{"compound": "KCuTiSeS2", "space_group": "P21/m", "method": "DFT-r2SCAN", "states at the Fermi level [per eV per atom]": 0.078}
{"compound": "LaScPd3", "space_group": "P21/c", "method": "DFT-r2SCAN", "states at the Fermi level [per eV per atom]": 0.51}
{"compound": "CuFeCr2O7", "space_group": "P1", "method": "r2SCAN+U shifted to the HSE06 gap", "refractive index at long wavelengths": 2.59, "electronic permittivity": 6.72, "refractive index at 589 nm": 3.47, "birefringence at long wavelengths": 0.241, "birefringence at 589 nm": 0.789, "onset of direct absorption at 1 per μm [eV]": 1.99}
{"compound": "SnAs₃", "space_group": "#25", "method": "DFT-r2SCAN", "states at the Fermi level [per eV per atom]": 0.33}